compound & space group & case & theory & remark & result \\
\hline
Ag$_4$Cd$_2$Si$_2$SeS$_7$ & Pm & - & r²SCAN & - & m$_e$* 0.21 m0 \\
TiTaNb$_2$C$_2$ & P3m1 & - & PET-OMAD-S (machine-learned potential) & - & bulk modulus K 184 GPa \\
ordered Sn$_{0.75}$Ge$_{0.25}$O$_2$ & P$\bar{4}$m2 & pressurized to 10 GPa & r²SCAN & - & low-frequency dielectric constant 11.1 \\
Mg6S5 & C2/m & - & N12 & - & m$_h$* (harmonic average over directions) 0.612 m0 \\
Sr$_2$CuSi & Amm2 & - & r²SCAN & - & cell length a 4.393 Å; unit-cell parameter b 4.848 Å; lattice constant c 10.56 Å; D$_{calc}$ 3.938 g/cm^3; mean NN distance 2.746 Å \\
AuNCO & Cmcm & - & HSE06+D3 & - & calculated electronic band gap 2.29 eV \\
Ga$_4$AlP$_3$Sb$_2$ & R3m & cell parameters taken from Ga$_4$AlAs$_3$Sb$_2$ & HISS & - & calculated electronic band gap 0.50 eV \\
HfNiCuIn & F$\bar{4}$3m & -1% isotropic strain within the (001) plane & HSE06 & - & calculated electronic band gap 0.00 eV \\
VIrO$_4$ & Cmmm & - & revTPSS & - & net magnetic moment μ 0.12 μ_B/atom \\
Sr$_2$MgAlIn$_2$ & Cm & - & r²SCAN+D3(BJ) & - & density of states within about 0.2 eV of the Fermi energy 0.377 states/eV per atom \\
A15 Ti$_3$Hg & - & - & SevenNet-0 (machine-learned potential) & without LO-TO splitting & top zone-centre optical mode 231 1/cm \\
AgCuPS$_4$ & I$\bar{4}$ & -4.5% isotropic strain within the (001) plane & r²SCAN & - & volume 21.2 Å³/atom \\
In$_3$Al$_2$P$_3$As$_2$ & R3m & - & r²SCAN & - & lowest zone-center optical phonon frequency (negative if imaginary) 39.18 1/cm \\
Sc$_3$Co & P6$_3$/mmc & cell parameters taken from Sc$_3$Sn & r²SCAN & doubtful: the cells may be in different spin or electronic states, so their differences needn't come from the stated change & density of states within about 0.2 eV of the Fermi energy 1.184 states/eV per atom \\
Rb$_2$K$_3$AgO$_2$Te & Pmm2 & +1% isotropic strain within the (100) plane & PBEsol & - & low-frequency dielectric constant 8.0 \\
Rb$_2$LuSbTe$_4$ & P2/m & - & PBEsol & - & volume 35.7 Å³/atom \\
SrMgTl$_2$Cl$_6$ & R$\bar{3}$ & - & r²SCAN & - & volume 28.9 Å³/atom \\
CdHg$_2$Mn$_2$O$_5$ & R3m & cell parameters taken from CdHg$_2$Zn$_2$O$_5$ & PBEsol+DMFT & - & largest lasting magnetic moment of any d shell in the paramagnetic regime 4.771 μ_B; largest unscreened (instantaneous) d-shell local moment 4.794 μ_B \\
Tl$_3$SCl & C2/m & - & rVV10 & - & lowest zone-center optical phonon frequency (negative if imaginary) 21.71 1/cm \\
CsVOBr2Cl2 & C2 & - & WC & - & volume 30.4 Å³/atom \\
Mg$_3$Ir$_2$RhSn$_3$ & P$\bar{6}$2m & - & HSE12s+SOC & - & volume 17.6 Å³/atom \\
Ti$_5$HfCN$_5$ & P3m1 & - & SevenNet-0 (machine-learned potential) & - & lowest zone-center optical phonon frequency (negative if imaginary) 86.97 1/cm \\
NbSn & P2$_1$3 & - & HSE06 & - & volume 19.9 Å³/atom \\
K2InBiCl6 & R3 & - & DD-RSH-CAM & - & calculated lowest direct band-gap energy E$_{dir}$ 4.072 eV \\
RaSr$_2$Se$_3$ & P$\bar{3}$m1 & +1% isotropic strain within the (11$\bar{2}$0) plane & vdW-DF2 & - & volume 36.5 Å³/atom \\
TiNbIr$_6$ & P4/mmm & - & PET-MAD-S 1.6 (machine-learned potential) & without LO-TO splitting & top zone-centre optical mode 275 1/cm \\
Al$_3$Ga$_2$N$_4$P & Imm2 & - & GW (G0W0 from r²SCAN) & - & calculated electronic band gap 1.23 eV \\
Na2MoO2Se2 & C2/c & - & PBEsol & - & Hill shear modulus 4.77 GPa; Young's modulus (Voigt–Reuss–Hill average) 12.68 GPa; Poisson's ratio (Hill) 0.331; polycrystalline longitudinal sound velocity 2.272 km/s; v$_t$ (polycrystal) 1.143 km/s \\
Cu$_3$Ni$_3$Sn$_2$ & Fmmm & +3% isotropic strain within the (100) plane & r²SCAN & - & lowest zone-center optical phonon frequency (negative if imaginary) 21.75 1/cm \\
TiNbSnC & P$\bar{6}$m2 & - & MS2 & - & formation energy from the elements -0.67 eV atom⁻¹ \\
AgGaSe$_2$O$_8$ & C2/m & -3% isotropic strain within the (001) plane & r²SCAN & - & volume 12.8 Å³/atom \\
V$_3$Ta$_5$ & P4/mmm & - & r²SCAN & - & basal-plane ρ$_e$-ph at 300 K 24.00 μΩ cm; phonon-limited resistivity along the c axis at 300 K 40.95 μΩ cm; λ 1.235; electron mean free path at 300 K 1.876 nm \\